{"compound": "LuAlSi", "space_group": "Cmcm, no. 63", "method": "r²SCAN", "remark": "not checked against measurements", "ρλ along the a axis at constant λ [×10⁻¹⁶ Ω m²]": 12.5, "resistivity–mean free path product for transport along b, constant-λ approximation [×10⁻¹⁶ Ω m²]": 30.3, "ρλ along the c axis at constant λ [×10⁻¹⁶ Ω m²]": 20.5, "product of bulk resistivity and electron mean free path, averaged over current directions, with constant mean free path [×10⁻¹⁶ Ω m²]": 18.6}
{"compound": "La5Cu4As4O4Cl2", "space_group": "I4/mmm", "system": "r2SCAN structure", "method": "r²SCAN", "ρλ along the a axis at constant λ [×10⁻¹⁶ Ω m²]": 38.5, "ρλ along the c axis at constant λ [×10⁻¹⁶ Ω m²]": 1.88e+06, "ρλ product (constant mean free path, from the direction-averaged conductivity) [×10⁻¹⁶ Ω m²]": 57.7}